{"compound": "short-circuited metal-ferroelectric-metal capacitor of P4mm PbZr0.5Ti0.5O3(001) with NiO2-terminated LaNiO3(001) as the metal", "system": "17 cation planes thick, ending in PbO, ordered alloy, cubic perovskite LaNiO3 strained to fit the film, abrupt single-domain model", "method": "RPBE on r²SCAN+rVV10 geometries", "remark": "the same calculation in r2SCAN+rVV10 missed its lab check; the electrode is strained by up to 5.1%; sensitive to spin; carriers spilled into the film in r2SCAN+rVV10, so barriers and fields reflect a pinned band edge, not the interface; includes any change in the interface's bonding", "change in electron Schottky barrier height on polarization reversal (P away from minus toward the electrode) [eV]": 1.18}
{"compound": "the reaction AlHF* → AlF* + H* on Al/Ni-terminated NiAl(110)", "method": "rev-vdW-DF2", "transition-state Al–H bond length for the bond being broken [Å]": 2.44, "ν_imag of the transition state (magnitude, slab frozen) [cm⁻¹]": 298, "transition-state net Bader charge of the adsorbate [e]": 0.38, "E_ZPE(TS) − E_ZPE(IS) [eV]": -0.04}
{"compound": "wurtzite GaN with Gd on 50% of the cation sites", "system": "stress-free, one quasi-random Ga24Gd24N48 cell, single domain", "method": "r²SCAN+rVV10", "clamped-ion piezoelectric constant e33 [C/m²]": -0.71, "internal-strain part of the piezoelectric stress constant e33 [C/m²]": 2.91, "clamped-ion elastic modulus C33 [GPa]": 298}
{"compound": "β-Ga2O3", "space_group": "C2/m, No. 12", "system": "S diffusing interstitially, path: the lowest for long-range travel along one line, charge 0", "method": "HSE06 hybrid DFT", "remark": "not checked against measurements", "migration barrier [eV]": 0.47}
{"compound": "ferroelectric LiNbO3", "system": "Ru_i", "method": "HSE06 hybrid DFT", "remark": "a lower state may be missing; less sure for a partly filled d or f shell; the host's gap is unsure; the guest may have taken a host atom's site; this method missed its lab check", "(4+/5+) level relative to the valence band maximum [eV]": 1.92, "(4+/5+) level's depth below the conduction band minimum [eV]": 3.31, "(3+/4+) level relative to the valence band maximum [eV]": 2.67, "(3+/4+) level's depth below the conduction band minimum [eV]": 2.56, "(2+/3+) level relative to the valence band maximum [eV]": 2.96, "(2+/3+) level's depth below the conduction band minimum [eV]": 2.27}
{"compound": "clean Cu(111)", "system": "benzotriazole adsorbed, 0.88 nm² cell, gas at 10 Pa", "method": "transition-state theory on r²SCAN+rVV10", "common logarithm of the fraction of sites occupied by the intact molecule at equilibrium at 250 °C, disregarding reactions": -3.4}
{"compound": "gas-phase ion-pair formation e⁻ + Ti(OEt)3 → Ti(OEt)2⁺ + OEt⁻ + e⁻", "method": "B2GP-PLYP-D3(BJ)//ωB97X-D3(BJ)", "remark": "not checked against measurements", "reaction threshold energy from thermochemistry at 0 K [eV]": 9.25}
{"compound": "gas-phase reaction Zn(OiPr)2 → ZnH(OiPr) + Me2CO", "method": "CCSD(T)//PBE0-D3(BJ)", "remark": "not checked against measurements", "ΔH_298K for the reaction [kJ mol⁻¹]": 81.3}
{"compound": "loss of hydrogen to the surface, cyclo[C(CH2CH3)CH2CH2CH2CH2]* → cyclo[C(CH2CH3)CH2CH2CH2CH]* + H*, on Ru/Si-terminated CsCl-type RuSi(110)", "method": "optB88-vdW//rev-vdW-DF2", "remark": "the same calculation in rev-vdW-DF2 missed its lab check", "forward activation barrier from the adsorbed reactant [eV]": 0.41}
{"compound": "PF3 on CoSi2(110) with mixed Co/Si termination", "system": "1.21 nm² cell", "method": "harmonic free energies on r²SCAN+rVV10//rev-vdW-DF2", "remark": "not checked against measurements; rough, and ignores reactions", "coverage in equilibrium with 10 Pa of PF3 at 200 °C [per nm²]": 4.9, "coverage in equilibrium with 10 Pa of PF3 at 300 °C [per nm²]": 3.3, "coverage in equilibrium with 10 Pa of PF3 at 400 °C [per nm²]": 3.3}
{"compound": "P_Si substitutional defect at the (110) twin boundary of MnP-type NiSi", "system": "1.47 solute atoms per nm²", "method": "LAK + Landauer transport", "remark": "the same calculation in r2SCAN missed its lab check on pure metals' clean boundaries; may not be converged", "solute-induced increase in specific grain boundary resistance [fΩ m²]": 0, "resistance-area product [fΩ m²]": 1.19, "1 − T̄ (T̄ = mean electron transmission probability) [%]": 41.6, "Landauer conductance divided by cross-sectional area [×10¹⁵ S/m²]": 0.3496}
{"compound": "polar orthorhombic (Pca21) ZrO2 with B on 12.5% of the cation sites and compensating vacancies on 3.12% of the O sites", "system": "stress-free, one quasi-random Zr28B4O62 cell", "method": "r²SCAN+rVV10", "remark": "the polar phase is strongly distorted", "average QTAIM atomic charge of B [e]": 2.42, "average QTAIM atomic charge of Zr [e]": 2.69, "average QTAIM atomic charge of O [e]": -1.37}